Ba3Ga4O9 (P-1) by DFT-r2SCAN => energy given off in reacting with ice 0.47 eV per molecule, mass that the first step takes up from ice 2.2 %
GaSiO3 (P-31m) by DFT-r2SCAN (remark: the crystal is unstable) => energy given off in reacting with ice 0.51 eV per molecule